Computed values

compound; case; method; remark; bond length O-H [Å]; bond length O-Si [Å]; hydrogen-bond length from H to its acceptor (accepted from O) [Å]; hydrogen-bond length from H to its acceptor (donated to O) [Å]; height above the adsorbate-free surface's top heavy atom [Å]
α-cristobalite SiO2(101) surface with 4.9 single silanol groups per nm²; "O atom (in Cl4HOSi2; bonded to H and Si; accepting an H bond from O, donating an H bond to O) of the adsorbed product of the step O-Si(SiCl3)Cl2* + H2O → O-Si(SiCl3)Cl(OH)* + HCl (earlier: Si2Cl6 binds at O-H and loses Cl as HCl; SiCl3 = trichlorosilyl), coverage 0.61 per nm²"; r2SCAN+rVV10; the product may have lower forms; 0.98; 1.62; 1.76; 1.79; 1.2